transition-state theory on optB88-vdW//r2SCAN+rVV10 predicts that the reaction RuO4 → RuO3* + O* at a full inhibitor layer of butyl(dimethylamino)dimethylsilane (bound by SiMe2(nBu)(NMe2) → SiC8H20N* + ½ H2; 1.9 per nm²), less one molecule per cell, on bare Ru(0001) (1.57 nm² cell, gas at 10 Pa) (remark: not checked against measurements; an unconfirmed saddle; its electronic state is in doubt; with estimated vibrations) has a log10 of the net rate per site in s⁻¹ at 150 °C, ignoring competing reactions of 4.3, a log10 of the net rate per site in s⁻¹ at 250 °C, ignoring competing reactions of 4.3 and a log10 of the net rate per site in s⁻¹ at 350 °C, ignoring competing reactions of 4.2.

transition-state theory on r2SCAN+rVV10 gives the reaction OH* + HexSH → C6H13S* + H2O (HexSH = hexanethiol) on amorphous HfO2 surface bearing 6.7 OH groups per nm² (10 Pa gas pressure, 1.19 nm² cell) (remark: this method missed its lab check on sticking probabilities; a higher saddle may lie on the way; an approximate top, which may be no true saddle; one patch of a glass that a learned potential made) a log10 of the net rate per site in s⁻¹ at 150 °C, ignoring competing reactions of 4.3, a log10 of the net rate per site in s⁻¹ at 250 °C, ignoring competing reactions of 4.2, a log10 of the net rate per site in s⁻¹ at 350 °C, ignoring competing reactions of 4.1 and a log10 of the net rate per site in s⁻¹ at 450 °C, ignoring competing reactions of 3.8.

transition-state theory on ωB97M-V//r2SCAN+rVV10 gives the reaction AlMe3 → AlMe2* + Me* (AlMe3 = trimethylaluminium) at a full inhibitor layer of acetic acid (bound by AcOH + OH* → C2H3O2* + H2O; 5.4 per nm²), less one molecule per cell, on amorphous Al2O3 surface bearing 7.2 OH groups per nm² (10 Pa gas pressure, 1.11 nm² cell) (remark: not checked against measurements; from a constrained structure, not a true saddle; one patch of a glass that a learned potential made; other bonds change too; the product can fall back, so it assumes a further step that takes 1 s; the reference layer relaxed to a lower form; the slab has a lower form; with estimated vibrations) a log10 of the net rate per site in s⁻¹ at 150 °C, ignoring competing reactions of -22.2, a log10 of the net rate per site in s⁻¹ at 250 °C, ignoring competing reactions of -18.7 and a log10 of the net rate per site in s⁻¹ at 350 °C, ignoring competing reactions of -18.1.

transition-state theory on ωB97M-V//r2SCAN+rVV10 gives the reaction [C6H5S]* + HfCl4 → Cl* + [C6H5S]HfCl3 at a full inhibitor layer of benzenethiol (bound by PhSH + NH2* → C6H5S* + NH3; 3.4 per nm²) on a-Si3N4 with an areal density of 4.3 per nm² for NH2 and 4.3 per nm² for NH (10 Pa gas pressure, 1.16 nm² cell) (remark: not checked against measurements; its edge-sharing tetrahedra may be unusually reactive; one patch of a glass that a learned potential made; the slab has a lower form; with estimated vibrations) a log10 of the net rate per site in s⁻¹ at 150 °C, ignoring competing reactions of -21.3, a log10 of the net rate per site in s⁻¹ at 250 °C, ignoring competing reactions of -17.6 and a log10 of the net rate per site in s⁻¹ at 350 °C, ignoring competing reactions of -15.0.

transition-state theory on r2SCAN+rVV10 predicts that the reaction OH* + CF3C2H4SH → C3H4F3S* + H2O on methylated amorphous SiO2 with 2.8 × 10¹⁴ Si-CH3/cm² and 1.4 × 10¹⁴ OH/cm² (SiOCH model) (10 Pa gas pressure, 1.45 nm² cell) (remark: this method missed its lab check on sticking probabilities; one patch of a glass that a learned potential made; the slab may have a lower form) has a log10 of the net rate per site in s⁻¹ at 150 °C, ignoring competing reactions of -13.1, a log10 of the net rate per site in s⁻¹ at 250 °C, ignoring competing reactions of -10.9, a log10 of the net rate per site in s⁻¹ at 350 °C, ignoring competing reactions of -9.4 and a log10 of the net rate per site in s⁻¹ at 450 °C, ignoring competing reactions of -8.3.

transition-state theory on optB88-vdW//r2SCAN+rVV10 gives the reaction SiH3(NiPr2) → C6H16NSi* + H* (by C-H scission; SiH3(NiPr2) = (diisopropylamino)silane) at a full inhibitor layer of aniline (bound by aniline → C6H6N* + ½ H2; 5.4 per nm²) on clean Cu(111) (10 Pa gas pressure, 1.48 nm² cell) (remark: not checked against measurements; a surface atom is drawn up, over an unknown barrier; from a constrained structure, not a true saddle; the final products' energy is unknown; with estimated vibrations) a log10 of the net rate per site in s⁻¹ at 150 °C, ignoring competing reactions of -31.8, a log10 of the net rate per site in s⁻¹ at 250 °C, ignoring competing reactions of -26.0 and a log10 of the net rate per site in s⁻¹ at 350 °C, ignoring competing reactions of -22.0.

transition-state theory on r2SCAN+rVV10 gives the reaction HfCp2Me2 → Hf(C5H5)2Me* + Me* (HfCp2Me2 = bis(cyclopentadienyl)dimethylhafnium) at a full inhibitor layer of (dimethylamino)trimethylsilane (bound by SiMe3(NMe2) → SiC5H14N* + ½ H2; 2.0 per nm²) on bare W(110) (1.48 nm² cell, gas at 10 Pa) (remark: not checked against measurements; a product has no bond to the surface, and might desorb; the inhibitors move aside, over an unknown barrier; the product can fall back, so it assumes a further step that takes 1 s; with estimated vibrations) a log10 of the net rate per site in s⁻¹ at 150 °C, ignoring competing reactions of -18.0, a log10 of the net rate per site in s⁻¹ at 250 °C, ignoring competing reactions of -15.3 and a log10 of the net rate per site in s⁻¹ at 350 °C, ignoring competing reactions of -14.7.